As measured, bulk CrSi2 (P6222) has a smallest direct gap of 0.67 eV (optical absorption). When the hexagonal CrSi2(0001) surface (10.5 Å film) is calculated with HSE06, the calculated direct band gap is 0.538 eV.